First-principles data

r²SCAN predicts that monoclinic Sc6Zr3SO2 (space group C2/m, no. 12) has an average distance between O and its 6 nearest neighbours of 2.271 Å and an average distance between S and its 6 nearest neighbours of 2.471 Å.

r²SCAN gives LiNbSO (space group C2/m) an average distance between O and its 6 nearest neighbours of 2.317 Å and an average distance between S and its 6 nearest neighbours of 2.460 Å.

HSE gives monoclinic Ba5SrS5O (space group Cm, no. 8) an average distance between O and its 6 nearest neighbours of 2.979 Å and an average distance between S and its 6 nearest neighbours of 3.157 Å.